DFT results

r²SCAN+rVV10 gives SrMg2Sb2 (No. 164) a principal component of the electric field gradient at the strontium site of -0.38 ×10²¹ V/m², an asymmetry parameter of the electric field gradient at Sr of 0.00, a magnitude of CQ(Sr) of 2.77 MHz, a highest pure quadrupole resonance frequency of strontium of 0.461 MHz, a principal component of the electric field gradient at the magnesium site of 0.049 ×10²¹ V/m² and an asymmetry parameter of the electric field gradient at Mg of 0.00.